Computed values

At the r2SCAN+rVV10 level, a 4-atom Bi cluster supported on H-covered Ru(0001) (one full layer of H, all in fcc hollows) (lowest heaped or upright form) shows a shortest Bi-Bi distance in the cluster of 3.05 angstrom, a minimum distance to surface H atoms of 2.74 angstrom, a total Bader charge of the cluster of 0.86 e, a total Hirshfeld spin moment of the cluster of 0.0 Bohr magnetons and an E_adh, frozen free-cluster reference (positive = bound) of 3.57 eV. According to r2SCAN+rVV10, a 4-atom bismuth nucleus on clean WC(0001) (W-terminated) (lowest flat-lying form) has a shortest Bi-Bi distance in the cluster of 3.58 angstrom, a minimum distance to surface W atoms of 2.82 angstrom, a total Bader charge of the cluster of -0.78 e, a total Hirshfeld spin moment of the cluster of 0.0 Bohr magnetons and an E_adh, frozen free-cluster reference (positive = bound) of 14.49 eV.